DFT results

According to derived from a search for surface states (r²SCAN), orthorhombic Ba$_2$In$_2$O$_5$ in Ima2 (remark: may differ on a face or cut of like energy) has a surface-to-bulk band gap ratio (semilocal DFT) of 94 %.
According to derived from a search for surface states (r²SCAN+rVV10), monoclinic Zn$_2$SnSiN$_4$ in Pc (remark: may differ on a face or cut of like energy) has a surface-to-bulk band gap ratio (semilocal DFT) of 63 %.
At the derived from a search for surface states (r²SCAN) level, ruarsite (RuAsS) in P21/c (remark: may differ on a face or cut of like energy) shows a surface-to-bulk band gap ratio (semilocal DFT) of 38 %.
According to derived from a search for surface states (r²SCAN), Ruddlesden-Popper Sr$_2$TiO$_4$ in I4/mmm has a surface-to-bulk band gap ratio (semilocal DFT) of 96 %.